Simulation summary

formula	symmetry	theory	remark	result
Al1 Mn1 O3	#148	PET-OMat-S (machine-learned potential)	not the ground state; without LO-TO splitting	top optical phonon 629 cm⁻¹
HfNiP	P-6m2	PET-OMat-S (machine-learned potential)	-	volume 14.5 Å³ per atom